DFT results

Task: estimate the r2SCAN result for sodium scandium hafnium nitride (NaSc6Hf2N9) (P-6m2) (non-spin-polarized).
Answer: volumetric mass density 6.05 g cm⁻³ and E_coh 6.48 eV/atom